{"formula": "monoclinic ZnInSnN3", "sg": "Cc, No. 9", "xc": "PET-OMAD-S (machine-learned potential)", "bulk modulus K [GPa]": 136}
{"formula": "rhombohedral SrAuO2", "sg": "R-3m, No. 166", "xc": "r2SCAN", "bulk modulus K [GPa]": 62}
{"formula": "trigonal SrCoGaO6", "sg": "P312, No. 149", "xc": "PET-OMat-S (machine-learned potential)", "bulk modulus K [GPa]": 84}
{"formula": "monoclinic KInPo", "sg": "P21/m, No. 11", "xc": "PET-MAD-S 1.6 (machine-learned potential)", "bulk modulus K [GPa]": 20}
{"formula": "rhombohedral NaBrI6", "sg": "R-3m, No. 166", "xc": "PBEsol", "bulk modulus K [GPa]": 14}
{"formula": "monoclinic FeNi8Ag2", "sg": "C2/m, No. 12", "xc": "EAM (force field)", "bulk modulus K [GPa]": 118}
{"formula": "tetragonal FeRu3", "sg": "I4/mmm, No. 139", "xc": "SevenNet-l3i5 (machine-learned potential)", "remark": "not the ground state", "bulk modulus K [GPa]": 274}
{"formula": "orthorhombic Mg3MnO4", "sg": "Cmmm, No. 65", "xc": "MACE-MPA-0 (machine-learned potential)", "remark": "not the ground state", "bulk modulus K [GPa]": 152}